Simulation summary

r²SCAN disordered spins, mean field predicts that MnCrO4 (No. 14) (transition: Curie) has a mean-field estimate of the Curie point from a disordered-spin calculation of 35 K.
PBE disordered spins, mean field gives beta-MnB (transition: Curie) a mean-field estimate of the Curie point from a disordered-spin calculation of 782 K.